Calculations on PdAcGe2(105) surface [Immm] with DFT-r2SCAN yield a surface energy γ of 0.8 J/m².
Calculations on Hf2CaGe2H(001) surface [P-4m2] with DFT-PBE yield a surface energy γ of 0.2 J/m².
Calculations on Sn2AuCo(10-10) surface [P-3m1] (without spin polarization) with r2SCAN+rVV10 yield a surface energy γ of 1.3 J/m².
Calculations on Pt3Si(112) surface [I4/mcm] with DFT-r2SCAN yield a surface energy γ of 1.6 J/m².
With r2SCAN+rVV10, we obtain for LaBN2(130) surface [Cmc21] a surface energy γ of 1.4 J/m².
Calculations on the (221) surface of CeTa3 [Pm-3m] (another cut) with DFT-PBE (remark: perhaps lowered by a distortion) yield a surface energy γ of 1.1 J/m².
Calculations on Al2Ir2Sr(101) surface [P4/nmm] with DFT-r2SCAN yield a surface energy γ of 1.5 J/m².
Calculations on the (001) surface of WMo7N12 [Cm] with DFT-r2SCAN yield a surface energy γ of 2.3 J/m².
Calculations on Pd3Ba(210) surface [Pm-3m] (different surface termination) with DFT-PBE (remark: perhaps lowered by a distortion) yield a surface energy γ of 0.4 J/m².
With r2SCAN+rVV10, we obtain for the (11-1) surface of SnCl4 [P21/c] a surface energy γ of 0.2 J/m².
Calculations on TaTi2AgS6(0001) surface [R-3] with r2SCAN+rVV10 yield a surface energy γ of 0.5 J/m².
Calculations on Ti2Hf(11-22) surface [P6/mmm] with DFT-r2SCAN yield a surface energy γ of 2.1 J/m².
Calculations on Pt2PdTi(102) surface [P4/nmm] with DFT-r2SCAN yield a surface energy γ of 2.0 J/m².
With DFT-r2SCAN, we obtain for In2PtLi(331) surface [Fm-3m] a surface energy γ of 0.8 J/m².
With DFT-PBE, we obtain for Y3CsTe4(0001) surface [R-3m] a surface energy γ of 0.3 J/m².
With r2SCAN+rVV10, we obtain for ThN2H2(10-1) surface [P21/m] a surface energy γ of 0.4 J/m².
With DFT-r2SCAN, we obtain for the (210) surface of HfPtGe [Pnma] a surface energy γ of 1.5 J/m².
Calculations on the (001) surface of CaNiN [P42/mmc] (no spin) with r2SCAN+rVV10 yield a surface energy γ of 1.6 J/m².
Calculations on NiAcGe2(150) surface [Cmcm] (without spin polarization) with DFT-r2SCAN yield a surface energy γ of 0.8 J/m².
Calculations on Ti2Mg3O5(10-11) surface [R-3m] with DFT-r2SCAN (remark: may be polar) yield a surface energy γ of 1.7 J/m².
With DFT-r2SCAN, we obtain for CuPtPd(102) surface [P2/m] a surface energy γ of 1.8 J/m².
Calculations on Pt2NdH2(21-31) surface [P6/mmm] with DFT-r2SCAN yield a surface energy γ of 0.9 J/m².
With DFT-PBE, we obtain for In2Hg5Te8(001) surface [I-4m2] (different surface termination) a surface energy γ of 0.4 J/m².
Calculations on the (101) surface of PbSn2O6 [P42/mnm] with r2SCAN+rVV10 yield a surface energy γ of 1.7 J/m².
Calculations on the (001) surface of Sc2Rh3Pb [P4/mmm] with r2SCAN+rVV10 yield a surface energy γ of 1.1 J/m².
With DFT-r2SCAN, we obtain for the (100) surface of RbNaPd4P4 [Amm2] a surface energy γ of 0.3 J/m².
Calculations on the (111) surface of B33 HfPt [Cmcm] with DFT-PBE yield a surface energy γ of 1.5 J/m².
Calculations on α-dysprosium(III) sulfide(100) surface with DFT-r2SCAN yield a surface energy γ of 0.5 J/m².
With DFT-r2SCAN, we obtain for spinel-type dilithium molybdate(311) surface (remark: may be polar) a surface energy γ of 0.7 J/m².
Calculations on alpha-caesium lead iodide(100) surface [Pm-3m] (different surface termination) with r2SCAN+rVV10 (remark: perhaps lowered by a distortion) yield a surface energy γ of 0.2 J/m².
With DFT-r2SCAN, we obtain for the (100) surface of YRhSb [F-43m] (another cut) a surface energy γ of 1.1 J/m².
Calculations on GaAuMg(0001) surface [P-62m] with DFT-r2SCAN yield a surface energy γ of 0.9 J/m².